First-principles data

Crystal  Space group  Case  Method  Remark  Result
calcite-type InBO3  R-3c  -  DFT (r2SCAN)  -  hole effective mass (harmonic mean over directions) 1.566 m₀
Y3AuAl3Ge2  P31m  -  hybrid DFT (HSE06)  -  density of electronic states g(E) within roughly 0.4 eV on either side of the Fermi level 0.353 states/eV per atom
ordered Ge0.2Si0.8O2  F222  neutral Ge-on-Si antisite defect, 30 atoms per supercell  optB86b-vdW  -  calculated widest band gap in the vicinity of the Fermi level 4.826 eV; calculated E_LUMO − E_HOMO 4.826 eV
PtRu3  P63/mmc  -  PBEsol+DMFT  -  maximum dynamically screened moment of a d shell in the paramagnetic state 0.146 Bohr magnetons; max. instantaneous d moment 1.590 Bohr magnetons
Mn13Si3  Pm-3m  Fe on the Mn site (site 2 of 4), 1 out of 26  DFT-PBEsol  doubtful  density of electronic states g(E) within roughly 0.4 eV on either side of the Fermi level 1.127 states/eV per atom; spin polarization near the Fermi level 44.07 %; total spin moment ms of the cell 12.13 Bohr magnetons; maximum spin magnetic moment on a single atom 2.135 Bohr magnetons
ScHf4Rh5  P4/mmm  -  DFT-PBEsol  -  formation enthalpy -0.86 eV atom⁻¹
HgZn2S3  Imm2  (100) surface, 5.8 Å film  hybrid DFT (HSE06)  -  calculated Eg^dir 2.802 eV
(010)-oriented CuPtLa2Ge4 surface  Amm2  4.3-Å-thick slab  DFT (r2SCAN)  -  mean nearest-neighbor separation 2.607 Å; film thickness measured between the outermost atomic centers 2.891 Å; minimum interatomic distance 2.413 Å
MgIn2P2  P63/mmc  (10-10) surface, 6.8 Å film  DFT (LDA)  -  density of electronic states g(E) within roughly 0.2 eV on either side of the Fermi level 0.823 states/eV per atom
BaAgP  P63/mmc  -  DFT (LDA)  doubtful: the gap is so narrow that the bands may be crossed or inverted  calculated Eg^dir 0.242 eV
Al6CuAg  Fm-3m  neutral Al vacancy, 32-atom host supercell, chemical potentials taken from the elemental phases  MACE-MPA-0 (machine-learned potential)  -  formation enthalpy 0.22 eV
SrGeOSe2  P212121  (100) surface, 7.0 Å film  DFT (r2SCAN)  -  surface energy 0.50 J/m²